{"compound": "loss of one H atom from adsorbed HCOOH to the Mo(321) surface, leaving HCOO* and H*, at a bromine precoverage of 6.3 atoms per nm²", "system": "simulation cell of 1.11 nm² in the surface plane", "method": "r2SCAN+rVV10//rev-vdW-DF2", "remark": "the same calculation in rev-vdW-DF2 missed its lab check on clean surfaces' barriers; any barrier to entering the layer is left out", "apparent activation energy relative to the gas-phase reactant [eV]": -0.80}
{"compound": "reaction N2H4* → 2 NH2* on Ru(0001) precovered with 2.0 tmm per nm²", "system": "1.02 nm² cell, tmm: trimethylenemethane", "method": "r2SCAN+rVV10//rev-vdW-DF2", "remark": "the same calculation in rev-vdW-DF2 missed its lab check on clean surfaces' barriers; any barrier to entering the layer is left out", "apparent activation energy relative to the gas-phase reactant [eV]": -1.11}